First-principles data

| crystal | space group | method | incompressibility [GPa] |
|---|---|---|---|
| Mg3Cd2HgS6 | P3m1 | DFT (PBEsol) | 59 |
| rhombohedral BaO6SrZr2 | R3 | MACE-MPA-0 (machine-learned potential) | 104 |
| Cs2ZnF4 | I4/mmm | PET-MAD-S 1.6 (machine-learned potential) | 36 |
| tetragonal F4In2Sr | I4/mmm | r2SCAN+rVV10 | 35 |